DFT results

A Cl atom (bonded to 3 Mo of the surface) of the adsorbed product of the step MoOCl4 → MoOCl3* + Cl* on clean Mo(110) (areal coverage of 0.89 per square nanometer) was studied in PBEsol ΔSCF on r2SCAN+rVV10 geometries (remark: its lab check passed, but had no case like this; the product may have lower forms), where its Cl 2p3/2 core-electron binding energy (CEBE) from EF on a scale anchored to one measured line equals 199.46 eV.
Si vacancy in Ta2Si [I4/mcm] was studied in RPBE (remark: the same calculation in r2SCAN missed its lab check on diffusion in compounds), where its defect formation energy (effective), E_f^eff, for the on-stoichiometry crystal at 300 °C equals 2.42 eV.
gaseous PbCl2⁺ (doublet, cation of: lead dichloride) was studied in ωB97X-D3(BJ), where its zero-point energy equals 0.048 eV.
Within r2SCAN, an O vacancy near the interface of amorphous HfO2 on amorphous InGaZn4O7 (0.9 Å into the amorphous InGaZn4O7 from interface 2, total charge +2, reaction: H in the O vacancy + H on a nearby anion → the vacancy + H2) (remark: one path at one site in one model; the H2 is bound to the site; an end point may not be fully relaxed; the end is hardly a minimum; more than one step, with one saddle converged; not checked against measurements) is found to have an activation energy for the reverse reaction, Ea,r of 0.03 eV.